Calculated properties

With GGA-PBEsol, we obtain for a (110) film of FeIr4Zn (about 8 Å thick) (remark: not the ground state) a total magnetic moment per atom of 0.40 μB per atom.
With WC, we obtain for a TaNb2Ge2(100) slab (space group P4/mbm) (t_film = 6.8 Å) (remark: doubtful: it includes the strain energy of another functional's geometry) a specific surface energy of 2.42 J m-2.
Calculations on Mg4ZnSn3 (space group P4/mmm) with PET-OMAD-S (machine-learned potential) yield a formation enthalpy of -0.13 eV per atom.
With r²SCAN, we obtain for the neutral point defect Co_S in Ti3CoS6 (space group R-3) (30-atom supercell, referenced to the pure elements) (remark: doubtful: the cells may be in different spin or electronic states, so their differences needn't come from the stated change) a defect formation enthalpy ΔH_f of 2.48 eV.
With rVV10, we obtain for Mo3S5Te (space group Cm) a wavenumber of the lowest-lying optical phonon at the Brillouin zone centre (negative if imaginary) of 97.04 1/cm.
With r²SCAN, we obtain for Cr3MnO8 (space group Cm) an average volume per atom of 10.8 A^3/atom.
With HSE, we obtain for Mg4Zn4Te3Se5 (space group P1) a formation enthalpy of -1.00 eV per atom.
Calculations on the (11-20) surface of SrIrNiZn (space group R3m) (6.3 Å film) with GAM yield a work function φ of 3.59 eV.